DFT results

amorphous In-Ga-Zn oxide (In:Ga:Zn = 5:1:3), O atom (bonded to 2 In, 1 Ga and 1 Zn at 1.90 to 2.35 Å), defect-free, quenched sample 4 by LAK on r2SCAN geometries (remark: such values missed their lab check; a learned potential made the glass) => ¹⁷O C_Q 2.46 MHz